Computed values

When orthorhombic Ba2InGaS5 (Cmc21) is calculated with r²SCAN with spin–orbit coupling, the σ/τ (undoped, 900 K) is 3.2e-05 ×10¹⁸ per Ω m s.

We ran r²SCAN+U on tetragonal GeMoO4 (I41md) and found that its u_rms,∥c(Ge, 298 K) is 0.048 Å, its rms vibrational amplitude of germanium in a direction perpendicular to c at 298 K is 0.058 Å, its u_rms,∥c(Mo, 298 K) is 0.046 Å, its rms vibrational amplitude of molybdenum in a direction perpendicular to c at 298 K is 0.054 Å, its u_rms,∥c(O, 298 K) is 0.061 Å and its rms vibrational amplitude of oxygen in a direction perpendicular to c at 298 K is 0.071 Å.

When CaTi4(PO4)6 (R-3) (at 300 K) is calculated with r2SCAN, the κ_lat is 1.8 W/mK, the lattice thermal conductivity without isotope scattering is 1.8 W/mK, the κ_lat (grain size 100 nm) is 1.7 W/mK, the thermal diffusivity due to phonons is 0.87 mm²/s and the specific-heat-weighted anharmonic phonon linewidth in percent of frequency is 3.1.

When tetragonal BaIr2Si2 (I4/mmm) is calculated with r2SCAN, the electric field gradient Vzz at Ir is 11.0 ×10²¹ V/m² and the EFG asymmetry parameter η at the Ir site is 0.00.

When monoclinic RhPd8Ag2 (C2/m) is calculated with r²SCAN with spin–orbit coupling, the orbital magnetic moment of rhodium with spins along [102] is 0.142 Bohr magnetons and the Rh orbital magnetic moment (spin quantization axis along b) is 0.141 Bohr magnetons.

We ran r2SCAN on trigonal ZnIrF6 (P-31c) and found that its electric field gradient Vzz at Ir is 45.5 ×10²¹ V/m² and its EFG asymmetry parameter η at the Ir site is 0.00.

We ran r2SCAN on SmBS3 (Pna21) and found that its square root of the a-axis mean-square displacement of Sm at 298 K is 0.099 Å, its rms displacement of Sm along the b axis at 298 K is 0.123 Å, its u_rms,∥c(Sm, 298 K) is 0.086 Å, its square root of the a-axis mean-square displacement of B at 298 K is 0.104 Å, its rms displacement of B along the b axis at 298 K is 0.102 Å and its u_rms,∥c(B, 298 K) is 0.096 Å.

When I-42m Cu2WS4(001) on P-43m Cu3NbSe4(100) is calculated with r²SCAN+rVV10, the separation work is 0.46 J m⁻² and the interface dipole is -1.09 eV.

We ran r2SCAN on CaCu3Ti4O12 (Im-3) (at 600 K) and found that its Λ_median of heat-carrying phonons is 4.9 nm and its median phonon lifetime (heat-carrying modes) is 1.6 ps.

We ran r²SCAN shifted to the HSE06 gap on rhombohedral CsTeF6 (R-3m) and found that its long-wavelength refractive index is 1.55, its high-frequency dielectric constant is 2.41, its 589 nm refractive index is 1.45, its long-wavelength birefringence is 0.007, its refractive-index anisotropy at 589 nm is 0.057 and its energy at which direct absorption first reaches 1 per micrometre is 1.81 eV.

We ran r2SCAN on cubic VCoRhCu (F-43m) and found that its mean spins by Hirshfeld partitioning (Co) is 1.40 μB.

We ran r²SCAN with spin–orbit coupling on monoclinic Na3Mg2RhO6 (C2/m) and found that its orbital moment μL of Rh for spins parallel to [1 0 0.95] is 0.123 Bohr magnetons.

We ran GW (G₀W₀@r²SCAN) on Cd4OS3 (Pmn21) and found that its calculated band gap Eg is 2.0 eV.

We ran r2SCAN on tetragonal TaMoPt2 (I4/mmm) and found that its electric field gradient Vzz at Ta is 4.30 ×10²¹ V/m², its magnitude of the Ta quadrupole coupling constant is 330 MHz, its highest Ta NQR frequency is 70.7 MHz and its electric field gradient Vzz at Mo is 0.25 ×10²¹ V/m².

When orthorhombic Ba2InAlTe5 (Cmc21) is calculated with r²SCAN+rVV10, the square root of the a-axis mean-square displacement of Al at 298 K is 0.110 Å, the rms displacement of Al along the b axis at 298 K is 0.127 Å, the u_rms,∥c(Al, 298 K) is 0.116 Å, the square root of the a-axis mean-square displacement of Te at 298 K is 0.123 Å, the rms displacement of Te along the b axis at 298 K is 0.126 Å and the u_rms,∥c(Te, 298 K) is 0.120 Å.

When W_Ca in monoclinic tricalcium tungstate (P21/c) (Wyckoff position 2a (0, 0, 0)) is calculated with r²SCAN with HSE06 band edges, the (4+/3+) charge transition level above the VBM is 3.38 eV, the (4+/3+) charge transition level below the CBM is 1.30 eV, the (3+/2+) charge transition level above the VBM is 3.65 eV, the (3+/2+) charge transition level below the CBM is 1.03 eV, the (2+/1+) charge transition level above the VBM is 3.73 eV and the (2+/1+) charge transition level below the CBM is 0.95 eV.

We ran r²SCAN with HSE06 band edges on Sn_As in triclinic FeSi4As4 (P1) (Wyckoff position 1a (0.33, 0.23, 0.77)) and found that its number of unpaired electrons (q = +1) is 2.

We ran r²SCAN with spin–orbit coupling on tetragonal RhPd4Pt4 (I4/mmm) and found that its magnetocrystalline anisotropy K is -3.07 MJ/m³ and its magnetocrystalline energy is -2.6 meV per magnetic atom.

We ran r2SCAN on the 197Au Mössbauer spectrum of Au2PdAl (P4/mmm) and found that its Au Mössbauer ΔEQ is -1.39 mm/s, its electric field gradient Vzz at Au is -13.1 ×10²¹ V/m² and its EFG asymmetry parameter η at the Au site is 0.20.

We ran r²SCAN with spin–orbit coupling on hexagonal ScMn6Si6 (P6/mmm) and found that its magnetocrystalline anisotropy K is 0.28 MJ/m³ and its magnetocrystalline energy is 0.049 meV per magnetic atom.

When the 197Au Mössbauer spectrum of Ni4AuGa3 (P4/mmm) is calculated with r2SCAN, the Au Mössbauer ΔEQ is -1.01 mm/s, the electric field gradient Vzz at Au is -9.57 ×10²¹ V/m² and the EFG asymmetry parameter η at the Au site is 0.00.

When orthorhombic Zr3Co2Rh (Cmmm) is calculated with r²SCAN with spin–orbit coupling, the Rh orbital moment for magnetization along the c axis is 0.016 Bohr magnetons and the Rh orbital magnetic moment (spin quantization axis along b) is 0.012 Bohr magnetons.

We ran r2SCAN on tetragonal TiAu (P4/mmm) and found that its magnitude of the Au quadrupole coupling constant is 260 MHz and its highest Au NQR frequency is 130 MHz.

When Mn_Mg in orthorhombic LiMg2InSe4 (Pmn21) (at the chemical potential limit most favorable to the defect) is calculated with r²SCAN+rVV10 with HSE06 band edges, the formation energy with the Fermi level at midgap is 0.07 eV.

We ran r²SCAN+rVV10 on a film of TiS2(0001) on trigonal GeO2(10-10) and found that its separation work is 0.25 J m⁻², its minimum interfacial distance is 3.18 Å and its interface dipole is -0.04 eV.

We ran r²SCAN with HSE06 band edges on Nb_Sr in monoclinic Sr2NbN3 (C2/c) (Wyckoff position 8f (0.23, 0.12, 0.42), at the chemical potential limit most favorable to the defect) and found that its E_f(q = +1, EF = E_VBM) is 0.39 eV.

When ZnFe(O2)F5 (Imma) is calculated with r²SCAN+U, the calculated band gap Eg is 2.9 eV.

When 197Au Mössbauer spectroscopy of monoclinic Rb2Au2Sn (C2/c) is calculated with r2SCAN, the Au Mössbauer ΔEQ is 3.26 mm/s, the electric field gradient Vzz at Au is 30.2 ×10²¹ V/m² and the EFG asymmetry parameter η at the Au site is 0.32.

We ran r²SCAN with spin–orbit coupling on MgCr4S8 (R-3m) and found that its magnetocrystalline anisotropy K is 0.15 MJ/m³, its magnetocrystalline energy is 0.054 meV per magnetic atom, its anisotropy field is 0.75 T, its magnetic hardness parameter κ is 0.87 and its upper limit of the energy product is 48 kJ/m³.

When Nb2MnB2 (Immm) is calculated with r²SCAN with spin–orbit coupling, the Mn orbital magnetic moment (spin quantization axis along b) is 0.020 Bohr magnetons and the Mn orbital moment for magnetization along the c axis is 0.008 Bohr magnetons.

We ran HSE06 on Va_Se in triclinic TeSe (P1) (Wyckoff position 1a (0.5, 0.23, 0.68)) (remark: further charges may be stable) and found that its acceptor ionization energy (0/1−) is 0.44 eV, its (0/1−) charge transition level below the CBM is 0.58 eV, its (1−/2−) charge transition level above the VBM is 0.65 eV and its (1−/2−) charge transition level below the CBM is 0.37 eV.

We ran r²SCAN with spin–orbit coupling on rhombohedral RbOsCl6 (R-3m) and found that its magnetocrystalline anisotropy K is 2.24 MJ/m³ and its magnetocrystalline energy is 3.0 meV per magnetic atom.